Within r2SCAN meta-GGA, interstitial Li in Nb4N3 in I4/mmm is found to have a net Bader charge of lithium of 0.72 e, a magnetic moment on the Li atom of 0 Bohr magnetons, a trace of the relaxation volume tensor of 7.1 Å^3 and a closest Li-Nb contact of 2.26 Å.

Ge on Si's site next to interstitial Li in α-quartz SiO2 in P3221 (charge -1, atom: Li with 4 O at 1.74 to 2.18 Å, part of the defect) was studied in r2SCAN meta-GGA, where its ground-state partial charge on lithium from Bader analysis equals 0.86 e.

Within r2SCAN meta-GGA, interstitial lithium (Li_i) diffusion in Mo3Si in Pm-3n is found to have a QB(Li, TS) from Bader charge analysis of 0.75 e, a μ(Li) at the transition state of 0 Bohr magnetons, a relaxation volume ΔV_rel at the transition state of 12.3 Å^3, a minimum Li-Si distance at the transition state of 1.99 Å and a minimum Li-Mo distance at the transition state of 1.99 Å.

Within r2SCAN meta-GGA, interstitial lithium (Li_i) diffusion in TiB2 in P6/mmm is found to have a QB(Li, TS) from Bader charge analysis of 0.74 e, a μ(Li) at the transition state of 0 Bohr magnetons, a relaxation volume ΔV_rel at the transition state of 9.2 Å^3, a minimum Li-Ti distance at the transition state of 1.84 Å and a minimum Li-B distance at the transition state of 1.92 Å.

amorphous W64B20N16 with one W atom replaced by Li (mean over sites) was studied in r2SCAN meta-GGA (remark: a learned potential made the glass), where its Li Bader charge equals 0.83 e, its Bader atomic volume of Li equals 2.8 Å^3, its magnetic moment on Li equals 0 Bohr magnetons and its shortest interatomic distance from Li equals 2.03 Å.

Within r2SCAN meta-GGA, an additional lithium atom in the amorphous Cu50Zr50 matrix (relaxed from the largest voids, mean over sites) (remark: a learned potential made the glass) is found to have a net Bader charge on Li at the saddle point of the lowest-barrier jump of 0.81 e, a Bader volume of Li at the saddle point of the lowest-barrier hop of 3.0 Å^3, a magnetic moment of Li at the saddle point of the lowest-barrier hop of 0 Bohr magnetons and a dNN(Li) at the saddle point of the lowest-barrier hop of 2.26 Å.